When a random alloy of Cu2ZnSi0.625Sn0.375S4 (space group Pmn21) is calculated with r²SCAN, the mean nearest neighbour distances (Si–S) is 2.16 Å and the mean nearest neighbour distances (Sn–S) is 2.41 Å. We ran r²SCAN+rVV10 on a configurationally random alloy of As₂S₁.₈₇₅Se₁.₁₂₅ (space group #14) and found that its mean nearest neighbour distances (As–S) is 2.28 Å and its mean nearest neighbour distances (As–Se) is 2.42 Å.